r²SCAN+rVV10 predicts that La/V co-doped tetragonal ZrO2 (P42/nmc) with 9.38% La and 9.38% V on the cation sites (0 GPa, Zr26La3V3O64 quasirandom supercell, single configuration) (remark: the tetragonal cell is distorted, and is tetragonal only on average) has a Bader charge of La (average) of 2.16 e, a Bader charge of Zr (average) of 2.69 e, a Bader charge of V (average) of 2.32 e and a Bader charge of O (average) of -1.30 e.